DFT results

When In8PtY2 (P4/mmm) is calculated with r2SCAN meta-GGA, the hyperbolic window width is 0.00 eV and the average interband dielectric loss factor ε″ over the 800–2500 nm band is 42.

When Ta2Rh5Pt (Pbam) is calculated with r2SCAN meta-GGA, the colour parameter L* is 82, the a* value is 0.00, the b* coordinate in CIELAB colour space is 1 and the C* is 1.

We ran r2SCAN+rVV10 on Bi5SbY6 (C2/m) and found that its elastic stiffness constant C11 is 108 GPa, its elastic stiffness constant C12 is 31.0 GPa, its elastic stiffness constant C13 is 43.9 GPa, its elastic stiffness constant C22 is 109 GPa, its elastic stiffness constant C23 is 44.0 GPa and its elastic stiffness constant C33 is 95.4 GPa.

When Co2La8N (C2/m) is calculated with r2SCAN meta-GGA, the N(EF) is 0.87 per eV per atom.

When Bi2GeLa7N2 (I4/mmm) is calculated with r2SCAN+rVV10, the occupation n_2p per N atom is 3.8 and the N 2p-band center vs. EF (occupied states) is -3.44 eV.

We ran r2SCAN meta-GGA on CuFeO6Pb2Sr2 (Pmc21) and found that its average spin moment per Fe atom including induced moments is 4.74 μB.

We ran r2SCAN meta-GGA on ScMg2Co (P4mm) and found that its net magnetization is 0.14 Bohr magnetons per atom.

We ran r2SCAN meta-GGA on YSc4As5 (Immm) and found that its ε1 at 633 nm is 8.7 and its ε2 at 633 nm is 14.

We ran r2SCAN meta-GGA on CoRbRhSe3 (P21/m) and found that its average volume per atom is 24.2 Å³/atom.

We ran r2SCAN meta-GGA on CaCu2Y (P4/mmm) and found that its colour parameter L* is 72, its a* value is 1, its b* coordinate in CIELAB colour space is 11 and its C* is 12.

We ran r2SCAN meta-GGA on Ga4Mn3 (C2/m) and found that its maximum integrated spin magnetization within an atomic sphere is 3.47 μB.

We ran r2SCAN meta-GGA on BiCY2 (R-3m) and found that its electric field gradient Vzz at Y is 1.51 ×10²¹ V/m², its asymmetry parameter of the electric field gradient at Y is 0.00, its electric field gradient Vzz at C is 0.38 ×10²¹ V/m², its asymmetry parameter of the electric field gradient at C is 0.00, its electric field gradient Vzz at Bi is -79.3 ×10²¹ V/m² and its asymmetry parameter of the electric field gradient at Bi is 0.00.